Calculated properties

| compound | symmetry | theory | formation enthalpy [eV/atom] | experimental value |
|---|---|---|---|---|
| Lu2Se2S | Fddd | r2SCAN+rVV10 | -2.17 | - |
| FeNiPt2 | P4/mmm | r²SCAN | -0.30 | - |
| TaO | Pm-3m | r²SCAN | -2.16 | - |
| Br2 Fe2 O5 Sr3 | I4/mmm | r2SCAN+U+rVV10 | -2.46 | - |
| CaCoSi2O6 pyroxene | - | r2SCAN+U | -2.89 | - |
| kotoite (trimagnesium diborate) | - | r2SCAN+rVV10 | -2.93 | - |
| Rb2K2OI2 | I4/mmm | r2SCAN+rVV10 | -1.53 | - |
| N6 Ti4 Y1 | Cmcm | r²SCAN | -1.83 | - |
| manganese metagermanate ilmenite | - | HSE | -1.84 | - |
| Au3 Ga5 Sr2 | Ibam | r²SCAN | -0.62 | - |
| YAlTe3 | Cmc21 | r2SCAN+rVV10 | -1.08 | - |
| Mg6 O8 Ti1 | Fm-3m | r²SCAN | -3.03 | - |
| Ca1 Te4 Y2 | P2/m | r²SCAN | -1.75 | - |
| Ge2 K1 N3 | Cmc2_1 | r2SCAN+rVV10 | -0.32 | - |
| Bi2 Cl1 La1 O4 | P2_1/c | r²SCAN | -2.17 | - |
| Ga1 In1 S4 Zn1 | I-4 | r²SCAN | -0.86 | - |
| Al1 Cs1 K2 O3 | C2/m | r²SCAN | -2.14 | - |
| Br2 Nd2 O8 Ti3 | Pbcn | r2SCAN+rVV10 | -3.30 | - |
| Ruddlesden-Popper Sr3Fe2O6 | I4/mmm | HSE | -2.42 | formation enthalpy -684.6 kcal/mol, or -2.699 eV/atom (298 K) |
| InAsO4 (indium orthoarsenate) | I4_1/a | r²SCAN | -1.58 | InAsO4 (phase not stated): formation enthalpy -233.8 kcal/mol (298 K) |
| La2MoO6 | I-42m | PBE0 | -2.96 | - |
| Al1 Br1 S4 Sb2 | C2/m | r2SCAN+rVV10 | -0.67 | - |
| Te4 Ti5 | I4/m | r²SCAN | -0.79 | - |
| rock-salt MnO | Fm-3m | HSE | -1.89 | formation enthalpy -385.1 kJ/mol, or -1.996 eV/atom (cubic, 298 K) |
| Ca2NiWO6 | P21/c | r²SCAN | -2.63 | - |
| Ag3NbSe4 | P-43m | r2SCAN+rVV10 | -0.44 | - |
| ordered Hg0.5Cd0.5Te | R3m | r2SCAN+rVV10 | -0.34 | - |
| Al1 H6 Li1 Na2 | Fm-3m | r²SCAN | -0.30 | - |
| Ti3Ga2O | P4132 | r²SCAN | -1.33 | - |
| Ru1 S1 Sb1 | P2_1/c | r2SCAN+rVV10 | -0.55 | - |
| C1 Ge1 Mn2 Y1 | Cmcm | r²SCAN | -0.45 | - |
| ordered Ba0.5Sr0.5O | R-3m | r²SCAN | -2.85 | - |